α-cristobalite SiO$_2$(101) surface with 4.9 single silanol groups per nm², C atom (in C5H14OSbSeSi; bonded to 3 H and Si; one of 3 alike) of the adsorbed product of the step O-Sb(OEt)2* + Se(SiMe3)2 → O-Sb(OEt)(Se(SiMe3))* + SiMe3(OEt) (earlier: Sb(OEt)3 binds at O-H and loses OEt as EtOH), surface coverage 0.61 nm⁻²
functional: PBEsol ΔSCF on r2SCAN+rVV10 geometries
remark: not checked against measurements; the product may have lower forms; less sure, as electrons probably drifted into a level that the hole pulls down
core-level C 1s binding-energy shift (relative to C bonded to 3 H and Si in gaseous Se(SiMe3)2): 0.02 eV